At the r²SCAN with HSE06 band edges level, an O vacancy in anorthite (Al$_{2}$CaO$_{8}$Si$_{2}$) (P$\bar{1}$, No. 2) (2i, frac. coords. 0.01 0.07 0.33, growth conditions minimizing the defect's E$_{form}$) (remark: further charges may be stable) shows a formation energy E$_{f}$ of the defect with charge +2 for a Fermi level at the top of the valence band of -4.53 eV, a formation energy E$_{f}$ of the defect with charge +1 for a Fermi level at the top of the valence band of -1.12 eV and a formation energy E$_{f}$ of the defect with charge 0 for a Fermi level at the top of the valence band of 1.19 eV.

At the r²SCAN level, the (110) surface of Dy2Au2In (P4/mbm) (ending in Dy over 2 In and, on the other side, ending in Au over Dy2Au2) shows a mean surface energy γ of 1.29 J/m² and an average tensile surface stress (τ$_{11}$ + τ$_{22}$)/2 of 1.5 N/m.

At the r²SCAN+rVV10 with HSE06 band edges level, a Li substitutional on Cd in Al$_{4}$CdSSb$_{4}$ (R3m, No. 160) shows a (0/−) thermodynamic transition level above the valence band edge of 0.05 eV and a (0/−) thermodynamic transition level below the conduction band edge of 1.29 eV.

According to r²SCAN+rVV10, the (101) surface of Ga2SbAs (I-42d) (ending in half a plane of Ga over Sb) has an E − E$_{VBM}$ of occupied surface states of 0.29 eV and a direction-averaged surface stress (tensile positive) of 0.6 N/m.

According to r²SCAN, the Ca$_{5}$Zn$_{3}$ (101) surface (I4/mcm, No. 140) (half a plane of Ca termination above Ca and Zn) has a Δz of surface Ca (positive away from the slab center) of -0.12 angstrom.

At the r²SCAN+rVV10 level, Bi$_{2}$S$_{4}$Sr (R$\bar{3}$m, No. 166) shows a volume per atom of 26.5 Å^3/atom.

At the r²SCAN level, the (101) surface of D023 ZrAl3 (I4/mmm) (ending in half a plane of Al over Al, Al, Al and Zr and, on the other side, ending in half a plane of Al over Al and Zr) shows a mean surface energy γ of 1.80 J/m² and an average tensile surface stress (τ$_{11}$ + τ$_{22}$)/2 of 1.1 N/m.

According to r²SCAN with HSE06 band edges, Si on Sb's site in ZnSb2O6 (P42/mnm) has a (0/−) thermodynamic transition level above the valence band edge of 1.28 eV and a (0/−) thermodynamic transition level below the conduction band edge of 1.48 eV.

At the r²SCAN level, the Fe$_{2}$LaP$_{2}$ (103) surface (I4/mmm, No. 139) (Fe termination above P) shows a direction-averaged surface stress (tensile positive) of 0.2 N/m.

According to HSE06, the Ag$_{2}$CdS$_{2}$Se$_{2}$Si (001) surface (C2, No. 5) (half a plane of Cd termination above Se, from the bulk band edges) has a VBM depth below vacuum of 5.98 eV.

According to r²SCAN with HSE06 band edges, a Ta vacancy in As$_{5}$Co$_{5}$Ta$_{4}$ (I$\bar{4}$, No. 82) (under the most favorable growth conditions for the defect) has a formation energy E$_{f}$ of the defect with charge -1 for a Fermi level at the top of the valence band of 2.52 eV, a formation energy E$_{f}$ of the defect with charge -2 for a Fermi level at the top of the valence band of 3.64 eV and a formation energy E$_{f}$ of the defect with charge -3 for a Fermi level at the top of the valence band of 5.29 eV.

At the r²SCAN with HSE06 band edges level, P on Si's site in Ag2HgSiS4 (I-42m) (in the growth that favours it most) shows a formation energy E$_{f}$ of the defect with charge +1 for a Fermi level at the top of the valence band of -0.46 eV, a formation energy E$_{f}$ of the defect with charge 0 for a Fermi level at the top of the valence band of 1.05 eV and a formation energy E$_{f}$ of the defect with charge -1 for a Fermi level at the top of the valence band of 3.10 eV.